DFT results

When sodium lithium thallium fluoride (NaLiTl2F8) (space group #10) is calculated with r2SCAN meta-GGA, the electrons per atom (filled shells, Tl 6s) is 0.6, the band centre from the valence band top (filled shells, Tl 6s) is -4.45 eV, the electrons per atom (filled shells, Tl 6p) is 0.5, the band centre from the valence band top (filled shells, Tl 6p) is -2.42 eV, the electrons per atom (filled shells, F 2p) is 5.6 and the band centre from the valence band top (filled shells, F 2p) is -1.37 eV.

When aluminum tungsten oxide (AlWO4) (space group #14) is calculated with r²SCAN+U, the mean Bader basin volume (Al) is 3.3 Å³, the mean Bader basin volume (W) is 9.6 Å³ and the mean Bader basin volume (O) is 12.0 Å³.

We ran r²SCAN+U on FeV2O4 (space group C2/c) and found that its site moments (Fe) is 3.32 μB.

We ran r²SCAN+rVV10 shifted to the HSE06 gap on C7H7N3O3 (space group #31) and found that its refractive index at 589 nm (along a) is 1.82, its refractive index at 589 nm (along b) is 1.61 and its refractive index at 589 nm (along c) is 1.89.

When manganese gallium chloride (MnGa2Cl4) (space group #55) is calculated with r²SCAN+U+rVV10, the electron density of states mass is 1.4 m_e, the effective density of conduction states at 300 K is 4.4e+19 per cm³, the distance to the next conduction band of its spin is 0.02 eV, the hole mass is 1.2 m_e, the hole density of states mass is 1.8 m_e and the effective density of valence states at 300 K is 6.1e+19 per cm³.

We ran r²SCAN+U on silver zinc nickel fluoride (Ag2ZnNiF6) (space group #2) and found that its elastic constant (C11) is 125 GPa, its elastic constant (C12) is 76.7 GPa, its elastic constant (C13) is 98.7 GPa, its elastic constant (C22) is 125 GPa, its elastic constant (C23) is 98.0 GPa and its elastic constant (C33) is 132 GPa.

When MgPtZn intermetallic (space group #187) is calculated with r2SCAN meta-GGA, the states at the Fermi level per eV per atom of its element (Pt 5d) is 0.17 and the states at the Fermi level per eV per atom of its element (Zn 3d) is 0.007.

We ran r2SCAN meta-GGA on La3Au4Zn4 intermetallic (space group #71) and found that its mean Bader basin volume (La) is 22.2 Å³, its mean Bader basin volume (Au) is 27.1 Å³ and its mean Bader basin volume (Zn) is 15.9 Å³.